Calculated properties

compound; space group; system; theory; remark; result
Rh3ReAs4; Pm, No. 6; -; hybrid DFT (HSE06); -; density of states within about 0.2 eV of the Fermi level 0.393 states/eV per atom
Nb2PdSe4; C2/m, No. 12; in the Nb2PdTe4 lattice; DFT (r2SCAN); doubtful: a control may not isolate what it is meant to, or may not be quite as described; density of states within about 0.2 eV of the Fermi level 0.271 states/eV per atom
C16H10ZnN4O2; P-1, No. 2; at 3 GPa; rVV10; -; volume 8.8 Å³ per atom
CoNiCu3; Fmm2, No. 42; ordered variant in I4mm; DFT (PBEsol); -; "density of states within about 0.4 eV of the Fermi level 0.710 states/eV per atom; spin polarisation near the Fermi level -47.36 %; largest spin moment on one atom 1.623 μB"